Calculated properties

The (10-10) surface of HoAu3Al7 [R-3c] was studied in r2SCAN+rVV10, where its work function equals 4.2 eV.